DFT results

W (Im-3m), ordered alloy with Rh on 1 of 16 W sites, neutral W15Rh cell of symmetry Pm-3m, in tension along [100], other stresses relaxed by DFT-r2SCAN → strain perpendicular to both the pulling direction and [010] at 1% axial extension -0.3 %, strain perpendicular to both the pulling direction and [010] at 2.5% axial extension -0.7 %, strain perpendicular to both the pulling direction and [010] at 5% axial extension -1.5 %, strain perpendicular to both the pulling direction and [010] at 7.5% axial extension -2.2 %, strain perpendicular to both the pulling direction and [010] at 10% axial extension -3.0 %, strain perpendicular to both the pulling direction and [010] at 12.5% axial extension -3.9 %
TaN (P-62m), ε-phase structure, in tension along [10-10], other stresses relaxed by DFT-r2SCAN → transverse strain along [1̄21̄0] at 15% tensile strain -5.6 %, transverse strain along [1̄21̄0] at 17.5% tensile strain -6.8 %, transverse strain along [1̄21̄0] at 20% tensile strain -8.3 %, transverse strain along [1̄21̄0] at 22.5% tensile strain -10.2 %, transverse strain along [1̄21̄0] at 25% tensile strain -14.1 %
Mo (Im-3m), ordered alloy with Y on 1 of 16 Mo sites, neutral Mo15Y cell of symmetry Pm-3m, in tension along [100], other stresses relaxed by DFT-r2SCAN → transverse strain along [010] at 15% tensile strain -4.1 %, transverse strain along [010] at 17.5% tensile strain -4.9 %
cubic Ru (Fm3̄m, no. 225), stretched along [111] with all other stress components relaxed to a constant 8 GPa hydrostatic pressure, stress and strain in excess of their hydrostatic values by DFT-r2SCAN → transverse strain along [11̄0] at 1% tensile strain -0.2 %, transverse strain along [11̄0] at 2.5% tensile strain -0.5 %
cubic CdTe (F4̄3m, no. 216), [111] compression with full transverse and shear relaxation by DFT-r2SCAN → transverse strain ε_[11̄0] under an applied compressive strain of 12% 3.7 %, transverse strain ε_[11̄0] under an applied compressive strain of 14% 4.3 %, transverse strain ε_[11̄0] under an applied compressive strain of 16% 4.9 %, transverse strain ε_[11̄0] under an applied compressive strain of 18% 5.5 %, transverse strain ε_[11̄0] under an applied compressive strain of 20% 6.1 %, transverse strain ε_[11̄0] under an applied compressive strain of 22% 6.6 %
hexagonal IrAl₃ (P6₃/mmc, no. 194), Na₃As-type crystal, [21̄1̄0] tensile test, cell otherwise free to relax by DFT-r2SCAN (remark: past the first instability in r2SCAN) → strain perpendicular to both the pulling direction and [0001] at 20% axial extension -5.2 %, strain perpendicular to both the pulling direction and [0001] at 22.5% axial extension -5.4 %, strain perpendicular to both the pulling direction and [0001] at 25% axial extension -5.6 %, strain perpendicular to both the pulling direction and [0001] at 27.5% axial extension -5.7 %
tetragonal Mo₅Si₃ (I4/mcm, no. 140), W₅Si₃-type crystal, [001] tensile test, cell otherwise free to relax by DFT-r2SCAN (remark: past the first instability in r2SCAN) → transverse strain along [100] at 10% tensile strain -2.1 %, transverse strain along [100] at 12.5% tensile strain -2.6 %, transverse strain along [100] at 15% tensile strain -3.1 %, transverse strain along [100] at 17.5% tensile strain -3.6 %, transverse strain along [100] at 20% tensile strain -4.0 %, transverse strain along [100] at 22.5% tensile strain -4.4 %
orthorhombic PdSi (Pnma, no. 62), MnP prototype, b < a < c setting, [001] tensile loading, other stresses relaxed to zero by DFT-r2SCAN → transverse strain along [100] at 15% tensile strain -1.3 %, transverse strain along [100] at 17.5% tensile strain -1.9 %, transverse strain along [100] at 20% tensile strain -2.5 %
orthorhombic ZrSi₂ (Cmcm, no. 63), C49, cell axes c < a < b, [100] tensile loading with transverse stresses relaxed to zero by DFT-r2SCAN (remark: past the first instability in r2SCAN) → strain perpendicular to both the pulling direction and [010] at 10% axial extension -2.2 %, strain perpendicular to both the pulling direction and [010] at 12.5% axial extension -2.8 %, strain perpendicular to both the pulling direction and [010] at 15% axial extension -3.3 %, strain perpendicular to both the pulling direction and [010] at 17.5% axial extension -3.9 %, strain perpendicular to both the pulling direction and [010] at 20% axial extension -4.4 %, strain perpendicular to both the pulling direction and [010] at 22.5% axial extension -4.6 %
CoAl (Pm-3m), in compression along [100], other stresses relaxed by DFT-r2SCAN (remark: run without spin, though a magnetic state lies lower at the highest stress; past the first instability in r2SCAN) → transverse strain ε_[010] under an applied compressive strain of 8% 2.2 %, transverse strain ε_[010] under an applied compressive strain of 10% 2.9 %, transverse strain ε_[010] under an applied compressive strain of 12% 3.5 %, transverse strain ε_[010] under an applied compressive strain of 14% 4.2 %, transverse strain ε_[010] under an applied compressive strain of 16% 5.0 %, transverse strain ε_[010] under an applied compressive strain of 18% 5.8 %
cubic CoFe (Pm3̄m, no. 221), tensile axis ∥ [100], all other σ_ij = 0 by DFT-PBEsol → strain perpendicular to both the pulling direction and [010] at 1% axial extension -0.4 %, strain perpendicular to both the pulling direction and [010] at 2.5% axial extension -0.9 %, strain perpendicular to both the pulling direction and [010] at 5% axial extension -1.9 %, strain perpendicular to both the pulling direction and [010] at 7.5% axial extension -2.9 %, strain perpendicular to both the pulling direction and [010] at 10% axial extension -3.9 %, strain perpendicular to both the pulling direction and [010] at 11.2% axial extension -4.5 %
cubic ZnS (F4̄3m, no. 216), tensile axis ∥ [100], all other σ_ij = 0 by DFT-r2SCAN → strain perpendicular to both the pulling direction and [010] at 15% axial extension -4.7 %, strain perpendicular to both the pulling direction and [010] at 17.5% axial extension -5.2 %, strain perpendicular to both the pulling direction and [010] at 20% axial extension -5.7 %, strain perpendicular to both the pulling direction and [010] at 22.5% axial extension -6.2 %, strain perpendicular to both the pulling direction and [010] at 25% axial extension -6.6 %, strain perpendicular to both the pulling direction and [010] at 27.5% axial extension -6.9 %
cubic GaSb (F4̄3m, no. 216), stretched along [111] with all other stress components relaxed to a constant 2 GPa hydrostatic tension, stress and strain in excess of their hydrostatic values by DFT-r2SCAN → transverse strain along [11̄0] at 13.8% tensile strain -0.9 %, transverse strain along [11̄0] at 15% tensile strain -0.9 %, transverse strain along [11̄0] at 15.6% tensile strain -0.9 %, transverse strain along [11̄0] at 16.2% tensile strain -0.9 %, transverse strain along [11̄0] at 17.5% tensile strain -0.8 %
InP (F4̄3m, no. 216), ordered alloy with As substituting for 1 of 8 P atoms, In₈P₇As (F4̄3m), uncharged cell, stretched in the [111] direction with all other strains free to relax by DFT-r2SCAN → strain perpendicular to both the pulling direction and [11̄0] at 1% axial extension -0.2 %, strain perpendicular to both the pulling direction and [11̄0] at 2.5% axial extension -0.5 %, strain perpendicular to both the pulling direction and [11̄0] at 5% axial extension -1.0 %, strain perpendicular to both the pulling direction and [11̄0] at 7.5% axial extension -1.4 %, strain perpendicular to both the pulling direction and [11̄0] at 10% axial extension -1.7 %, strain perpendicular to both the pulling direction and [11̄0] at 12.5% axial extension -1.9 %
GeTe (R3m), polar rhombohedral structure, in compression along [0001], other stresses relaxed by DFT-r2SCAN (remark: past the first instability in r2SCAN) → transverse strain ε_[21̄1̄0] under an applied compressive strain of 8% 1.5 %, transverse strain ε_[21̄1̄0] under an applied compressive strain of 10% 2.0 %, transverse strain ε_[21̄1̄0] under an applied compressive strain of 12% 2.6 %, transverse strain ε_[21̄1̄0] under an applied compressive strain of 14% 3.3 %, transverse strain ε_[21̄1̄0] under an applied compressive strain of 16% 4.1 %, transverse strain ε_[21̄1̄0] under an applied compressive strain of 18% 5.0 %
hexagonal BN (P6₃/mmc, no. 194), hexagonal layered structure stretched along [101̄0], all other stress components relaxed by r2SCAN+rVV10 → strain perpendicular to both the pulling direction and [1̄21̄0] at 1% axial extension 0.0 %, strain perpendicular to both the pulling direction and [1̄21̄0] at 2.5% axial extension -0.1 %, strain perpendicular to both the pulling direction and [1̄21̄0] at 5% axial extension -0.2 %, strain perpendicular to both the pulling direction and [1̄21̄0] at 7.5% axial extension -0.5 %, strain perpendicular to both the pulling direction and [1̄21̄0] at 10% axial extension -0.6 %, strain perpendicular to both the pulling direction and [1̄21̄0] at 12.5% axial extension -1.5 %
hexagonal Ge₃N₄ (P6₃/m, no. 176), β-Si₃N₄ prototype, stretched along [21̄1̄0] with all other strains free to relax by DFT-r2SCAN → strain perpendicular to both the pulling direction and [0001] at 15% axial extension -6.6 %, strain perpendicular to both the pulling direction and [0001] at 17.5% axial extension -7.7 %, strain perpendicular to both the pulling direction and [0001] at 18.8% axial extension -8.2 %, strain perpendicular to both the pulling direction and [0001] at 19.4% axial extension -8.7 %
SiO2 (P42/mnm), rutile-type structure, in tension along [001], other stresses relaxed by DFT-r2SCAN (remark: past the first instability in r2SCAN) → strain perpendicular to both the pulling direction and [100] at 32.5% axial extension -5.7 %
hexagonal V₂AlC (P6₃/mmc, no. 194), MAX phase, [101̄0] uniaxial tension, transverse stresses relaxed by DFT-r2SCAN → strain perpendicular to both the pulling direction and [1̄21̄0] at 30% axial extension -9.1 %, strain perpendicular to both the pulling direction and [1̄21̄0] at 32.5% axial extension -10.2 %
hexagonal WC (P6̄m2, no. 187), WC-type phase, compressed in the [0001] direction under uniaxial stress conditions by DFT-r2SCAN → transverse strain ε_[21̄1̄0] under an applied compressive strain of 12% 2.9 %, transverse strain ε_[21̄1̄0] under an applied compressive strain of 14% 3.6 %, transverse strain ε_[21̄1̄0] under an applied compressive strain of 16% 4.5 %, transverse strain ε_[21̄1̄0] under an applied compressive strain of 18% 5.9 %, transverse strain ε_[21̄1̄0] under an applied compressive strain of 19% 7.2 %, transverse strain ε_[21̄1̄0] under an applied compressive strain of 20% 8.6 %
TiN (Fm-3m), ordered alloy with Co on 1 of 8 Ti sites, neutral Ti7CoN8 cell of symmetry Fm-3m, in tension along [100], other stresses relaxed by DFT-r2SCAN → strain perpendicular to both the pulling direction and [010] at 1% axial extension -0.2 %, strain perpendicular to both the pulling direction and [010] at 2.5% axial extension -0.5 %, strain perpendicular to both the pulling direction and [010] at 5% axial extension -0.9 %, strain perpendicular to both the pulling direction and [010] at 7.5% axial extension -1.3 %, strain perpendicular to both the pulling direction and [010] at 10% axial extension -1.6 %, strain perpendicular to both the pulling direction and [010] at 12.5% axial extension -1.9 %
hexagonal Ge (P6₃/mmc, no. 194), hexagonal-diamond structure, in tension along [10-10], other stresses relaxed by DFT-r2SCAN → strain perpendicular to both the pulling direction and [1̄21̄0] at 1% axial extension -0.1 %, strain perpendicular to both the pulling direction and [1̄21̄0] at 2.5% axial extension -0.2 %, strain perpendicular to both the pulling direction and [1̄21̄0] at 5% axial extension -0.5 %, strain perpendicular to both the pulling direction and [1̄21̄0] at 7.5% axial extension -0.7 %, strain perpendicular to both the pulling direction and [1̄21̄0] at 10% axial extension -1.0 %, strain perpendicular to both the pulling direction and [1̄21̄0] at 12.5% axial extension -1.4 %
GaAs (F4̄3m, no. 216), ordered alloy with Te substituting for 1 of 8 As atoms, Ga₈As₇Te (F4̄3m), uncharged cell, stretched in the [111] direction with all other strains free to relax by DFT-r2SCAN → transverse strain along [11̄0] at 1% tensile strain -0.4 %, transverse strain along [11̄0] at 2.5% tensile strain -0.7 %, transverse strain along [11̄0] at 5% tensile strain -1.2 %, transverse strain along [11̄0] at 7.5% tensile strain -1.5 %, transverse strain along [11̄0] at 10% tensile strain -1.8 %, transverse strain along [11̄0] at 12.5% tensile strain -2.1 %
tetragonal CuAl₂ (I4/mcm, no. 140), C16 structure, uniaxial tension along [100], all other stress components relaxed by DFT-r2SCAN → transverse strain along [010] at 1% tensile strain -0.3 %, transverse strain along [010] at 2.5% tensile strain -0.7 %, transverse strain along [010] at 5% tensile strain -1.6 %, transverse strain along [010] at 7.5% tensile strain -2.5 %, transverse strain along [010] at 8.1% tensile strain -2.9 %, transverse strain along [010] at 8.8% tensile strain -3.4 %
NbAl3 (I4/mmm), D022 structure, in tension along [111], other stresses relaxed by DFT-r2SCAN (remark: past the first instability in r2SCAN) → strain perpendicular to both the pulling direction and [11̄0] at 30% axial extension -6.8 %
cubic ZnTe (F4̄3m, no. 216), tensile axis ∥ [111], all other σ_ij = 0 by DFT-r2SCAN → transverse strain along [11̄0] at 1% tensile strain -0.2 %, transverse strain along [11̄0] at 2.5% tensile strain -0.5 %, transverse strain along [11̄0] at 5% tensile strain -1.0 %, transverse strain along [11̄0] at 7.5% tensile strain -1.4 %, transverse strain along [11̄0] at 10% tensile strain -1.6 %, transverse strain along [11̄0] at 12.5% tensile strain -1.8 %
GaN (P6₃mc, no. 186), ordered alloy with Sc substituting for 1 of 8 Ga atoms, wurtzite-type, uncharged Ga₇ScN₈ cell in space group P3m1, [0001] tensile loading with all other stresses relaxed to zero by DFT-r2SCAN → strain perpendicular to both the pulling direction and [21̄1̄0] at 12.9% axial extension -1.9 %, strain perpendicular to both the pulling direction and [21̄1̄0] at 13.3% axial extension -1.9 %, strain perpendicular to both the pulling direction and [21̄1̄0] at 15% axial extension -1.8 %
hexagonal NbSi₂ (P6₂22, no. 180), C40 structure, uniaxial tension along [0001], all other stress components relaxed by DFT-r2SCAN → transverse strain along [21̄1̄0] at 15% tensile strain -2.2 %